Simulation summary

pristine Mo(110), (dimethylamino)trimethylsilane adsorbed, 1.12 nm² cell
functional: RPBE//r2SCAN+rVV10
remark: not checked against measurements
molecular adsorption energy (negative if bound): 0.55 eV

a-InGaZnO (In:Ga:Zn = 3:1:1), In atom (bonded to 5 O; to 6 O without the defect; 2.01 Å from the defect) at an O vacancy (charge 0; the missing O was bonded to 3 In; nearest metals In at 1.9 Å, In at 1.9 Å, In at 2.0 Å, Ga at 3.5 Å and In at 3.8 Å)
functional: DFT (r2SCAN)
remark: not checked against measurements; a learned potential made the glass; with the core hole its sign may differ
initial-state In 1s binding-energy shift (relative to its element's mean in the defect-free film): 0.68 eV
initial-state In 1s binding-energy shift (relative to the same atom without the defect): 0.59 eV

disordered RuO2 layer on Ru(0001), with 3.8 OH per nm² (a model of ruthenium's native oxide), reaction Ru(tmm)(CO)3 → Ru(tmm)(CO)2* + CO (Ru(tmm)(CO)3 = tricarbonyl(trimethylenemethane)ruthenium) at a full inhibitor layer of bis(dimethylamino)dimethylsilane (bound by SiMe2(NMe2)2 + H* → SiC4H12N* + C2H7N; 1.9 per nm²), 1.57 nm² cell
functional: optB88-vdW//r2SCAN+rVV10
remark: not checked against measurements; its electronic state is in doubt; one patch of a glass that a learned potential made
reaction energy (from the separated reactants to the separated products): 1.10 eV

amorphous SiO₂ with 4.1 OH per 100 Å² of surface, reaction [C11H19O2]* + Mo(CO)6 → [C11H19O2]Mo(CO)5* + CO at a full inhibitor layer of 2,2,6,6-tetramethyl-3,5-heptanedione (enol) (bound by Hthd + OH* → C11H19O2* + H2O; 1.4 per nm²), less one molecule per cell,, 1.45 nm² cell
functional: HSE06-D3(BJ)//r2SCAN+rVV10
remark: not checked against measurements; one patch of a glass that a learned potential made; other bonds change too; the slab has a lower form
reaction energy (from the separated reactants to the adsorbed products): 0.99 eV
reaction energy (from the separated reactants to the separated products): 1.27 eV